Calculated properties

1. Rb3KZn2Sn2 (Pm): DFT-PBEsol atomic volume 37 Å3/atom
2. orthorhombic WCl₂Br₂ (Immm), neutral W-on-Br antisite defect (site 1 of 2), 30-atom cell: DFT (LDA) cell spin magnetic moment 1.047 μB, highest spin magnetic moment among all atomic sites 0.488 μB